DFT results

At the r2SCAN meta-GGA level, V3As2 [P4/m] shows an imaginary part of the interband dielectric function at 3 eV of 14 and an imaginary part of the interband dielectric function at 5 eV of 12.
At the r2SCAN meta-GGA level, Ca7Mg [I4/mmm] shows an imaginary part of the interband dielectric function at 3 eV of 1.7 and an imaginary part of the interband dielectric function at 5 eV of 2.8.
At the r2SCAN meta-GGA level, Ti3Zn [Pm-3m] shows an imaginary part of the interband dielectric function at 0.5 eV of 72, an imaginary part of the interband dielectric function at 0.75 eV of 55, an imaginary part of the interband dielectric function at 1 eV of 44, an imaginary part of the interband dielectric function at 1.25 eV of 40, an imaginary part of the interband dielectric function at 1.5 eV of 33 and an imaginary part of the interband dielectric function at 2 eV of 20.
According to r2SCAN+rVV10, Ge5AsTe4 [I4/mmm] has an imaginary part of the interband dielectric function at 0.5 eV of 17, an imaginary part of the interband dielectric function at 0.75 eV of 17, an imaginary part of the interband dielectric function at 1 eV of 49, an imaginary part of the interband dielectric function at 1.25 eV of 96, an imaginary part of the interband dielectric function at 1.5 eV of 82 and an imaginary part of the interband dielectric function at 2 eV of 37.
At the r2SCAN+rVV10 level, ZrSnBi [P4/nmm] shows an imaginary part of the interband dielectric function at 3 eV of 23 and an imaginary part of the interband dielectric function at 5 eV of 10.
At the r2SCAN meta-GGA level, Co4RhS8 [C2/m] shows an imaginary part of the interband dielectric function at 0.5 eV of 17, an imaginary part of the interband dielectric function at 0.75 eV of 19, an imaginary part of the interband dielectric function at 1 eV of 23, an imaginary part of the interband dielectric function at 1.25 eV of 19, an imaginary part of the interband dielectric function at 1.5 eV of 17 and an imaginary part of the interband dielectric function at 2 eV of 17.
At the r2SCAN meta-GGA level, CaRhPd [Imma] shows an imaginary part of the interband dielectric function at 3 eV of 9.1 and an imaginary part of the interband dielectric function at 5 eV of 5.1.
According to r2SCAN meta-GGA, Y2PtCu3 [Pmm2] has an imaginary part of the interband dielectric function at 3 eV of 12 and an imaginary part of the interband dielectric function at 5 eV of 5.4.